{"compound": "β-Si₃N₄(0001) functionalized with 6.0 NH₂ and 6.0 NH per square nanometer", "system": "reaction N-H* + SiH3(NiPr2) → N-SiH2(NiPr2)* + H2 (first ligand exchange), computational cell spanning 1.50 nm^2", "method": "HSE06-D3(BJ)//r2SCAN+rVV10 with a ωB97M-V cluster correction", "remark": "not checked against measurements", "E_ads before reaction (negative = bound) [eV]": -0.62, "reaction energy from separated reactants to separated products [eV]": -1.04, "net energy change for adsorption plus surface reaction, starting from separated reactants and excluding product desorption [eV]": -1.12, "ΔE for desorption of the volatile product [eV]": 0.08}
{"compound": "SiO₂ layer on the (001) surface of silicon", "system": "O atom (bonded to 2 Si at 1.63 to 1.67 Å with an angle of 135°; 2.4 Å from the defect's centre; 0.4 Å into the Si from the interface) at an O vacancy (charge 0; 1.4 Å into the amorphous SiO2 from the interface) in a stack", "method": "r2SCAN ΔSCF on HSE06 geometries", "remark": "atoms' shifts narrowly missed their lab check; one small model of the interface", "change in the same atom's O 1s binding energy on introducing the defect [eV]": 0.08}
{"compound": "gas-phase dissociative electron attachment e⁻ + GaMe → Ga + CH3⁻", "method": "B2GP-PLYP-D3(BJ)//ωB97X-D3(BJ)", "remark": "not checked against measurements", "thermodynamic threshold energy at 0 K [eV]": 2.68}
{"compound": "the Ti vacancy on Si-terminated FeB-type TiSi(100)", "system": "ideal cut, lowest-energy termination", "method": "RPBE", "remark": "the same calculation in r2SCAN missed its lab check on pure metals' adatoms; its lowest form is Si vacancy plus Ti vacancy plus Si adatom; a lower path may exist; a lower form of the defect may exist; uses lower magnetic states in which it wasn't relaxed; this ideal face wouldn't be stable in equilibrium", "barrier height for migration along the [010] direction [eV]": 1.49, "activation energy for diffusion along [010] (formation + migration), stoichiometric crystal at 300 °C [eV]": 2.40, "E_m along [010] (from the lowest metastable state on the path) [eV]": 1.24, "energy of the saddle point for diffusion in the [010] direction with respect to the unreconstructed defect [eV]": 0.97, "E_m⊥, migration barrier perpendicular to the [010] direction [eV]": 3.60, "activation energy Q for diffusion transverse to [010], formation plus migration, at exact stoichiometry and 300 °C [eV]": 4.50}
{"compound": "α-cristobalite SiO₂(101) slab with single (Q3) silanols at a coverage of 4.9 nm⁻²", "system": "Al atom (in C2H6Al; bonded to 2 C, and to 2 O of the surface) of the adsorbed product of the step O-SiMe3* + AlMe3 → O-AlMe2* + SiMe4 (earlier: SiMe3(NMe2) binds at O-H and loses NMe2 as HNMe2), adsorbed at a surface density of 0.61 × 10¹⁴ per cm²", "method": "r2SCAN on r2SCAN+rVV10 geometries", "remark": "the product may have lower forms", "Bader charge on Al in the ground state [e]": 2.37, "q_Bader(Al) with the core hole (hole charge included) [e]": 2.59, "increase in the adsorbate's Bader electron population with the core hole (an overestimate of the charge transfer)": 0.23}
{"compound": "octafluorocyclobutane adsorbed on hydroxylated monoclinic HfO2(-111), with 2.3 terminal OH, 2.3 bridging OH and 2.3 H2O per nm²", "system": "non-dissociative adsorption, θ = 0.76 nm⁻²", "method": "RPBE-D3//r2SCAN+rVV10", "remark": "not checked against measurements", "E_ad (negative values indicate attraction to the surface) [eV]": -0.21}
{"compound": "the gas-phase reaction Y(acac)3 → Y(acac)2 + acac", "system": "acac: acetylacetonato", "method": "PBE0-D3(BJ)", "Y-O internuclear distance to the outgoing ligand in the undissociated reactant [Å]": 2.243, "total Wiberg-Mayer bond order to the dissociating ligand": 0.87, "net charge on the dissociating ligand in the undissociated reactant from Bader analysis [e]": -0.78, "D_e to unrelaxed fragments [kJ/mol]": 619}
{"compound": "clean W(110)", "system": "reaction HfCp(NMe2)3 → C11H22HfN3* + H* (by C-H scission; HfCp(NMe2)3 = (cyclopentadienyl)tris(dimethylamido)hafnium) at a full inhibitor layer of benzaldehyde (bound by benzaldehyde → C7H5O* + ½ H2; 2.0 per nm²), less one molecule per cell,, in-plane cell area 1.48 nm², pressure of the gas 10 Pa", "method": "transition-state theory on optB88-vdW//r2SCAN+rVV10", "remark": "not checked against measurements; an unconfirmed saddle; with estimated vibrations", "activation energy of the reaction from the adsorbed state, from the local Arrhenius slope at 250 °C [eV]": 0.43, "base-10 logarithm of the unimolecular rate constant from the adsorbed state in s⁻¹ at 250 °C": 9.0, "log10 of the back-reaction rate constant in s⁻¹ at 250 °C": 4.1, "log10 of the reactive sticking probability at 250 °C": 0.0}
{"compound": "ZrSiO₄ (amorphous)", "system": "reaction Zr-O + H2O → Zr-OH + H-O of one molecule with one Zr-O bond, at one 2.02 Å bond selected for low product energy, attacked Zr coordinated by 6 O, leaving O by 3 Zr, Zr–O–Zr angles of 92° and 159° to the breaking bond", "method": "rev-vdW-DF2 on r2SCAN+rVV10 geometries", "remark": "not checked against measurements; a learned potential made the glass; other bonds change too; the search is unsure in glasses with a metal", "pre-reactive complex energy relative to the separated reactants (free molecule and empty glass) [eV]": -0.88}
{"compound": "amorphous In-Ga mixed oxide with a molar In-to-Ga ratio of 3:1", "system": "O atom (neighbours In at 2.14 Å (which has 5 O), In at 2.18 Å (6 O), In at 2.29 Å (4 O), In at 2.34 Å (6 O); 2.76 Å from the defect) at an O vacancy (charge 0; the missing O was bonded to 3 In; nearest metals In at 1.7 Å, In at 2.0 Å, In at 2.1 Å, In at 3.7 Å and In at 3.7 Å), broadened by 1 eV, energy scale aligned to the experimental peak of ZnO", "method": "LAK with a full core hole on r2SCAN geometries", "remark": "such values missed their lab check; a learned potential made the glass; the structure isn't a minimum in HSE06; it may ionize in a larger cell", "oxygen K-edge XAS onset (0.25 Mb cross-section threshold) [eV]": 531.16, "center of gravity of the O K-edge absorption from 528 to 548 eV [eV]": 537.62, "O K-edge XANES peak energy (peak 1 of 3) [eV]": 533.3, "absorption peak position E_peak at the O K edge (peak 2 of 3) [eV]": 535.3, "O K-edge XANES peak position (peak 3 of 3) [eV]": 537.3}
{"compound": "gas-phase reaction SiH3(NMe2) + NH3 → SiH2(NH2)(NMe2) + H2", "method": "transition-state theory on ωB97M(2)//PBE0-D3(BJ)", "remark": "not checked against measurements; the barrier from the reactants' complex may be much higher", "log10 of the pseudo-first-order rate coefficient (s⁻¹) at 200 °C under 100 Pa of the co-reactant": -15.0, "log10 of the pseudo-first-order rate coefficient (s⁻¹) at 300 °C under 100 Pa of the co-reactant": -12.0, "log10 of the pseudo-first-order rate coefficient (s⁻¹) at 400 °C under 100 Pa of the co-reactant": -9.9}
{"compound": "isolated Li⁰–Hf⁰ atom pair", "system": "lowest state found, referenced to the free atoms", "method": "scalar-relativistic PBE0", "remark": "not checked against measurements; lacks spin-orbit coupling, which matters here", "energy relative to the separated atoms at R = 0.7 Å [eV]": 121.7, "energy relative to the separated atoms at R = 0.8 Å [eV]": 76.66, "energy relative to the separated atoms at R = 0.9 Å [eV]": 49.12, "energy relative to the separated atoms at R = 1 Å [eV]": 31.65, "energy relative to the separated atoms at R = 1.1 Å [eV]": 20.53, "energy relative to the separated atoms at R = 1.2 Å [eV]": 13.47}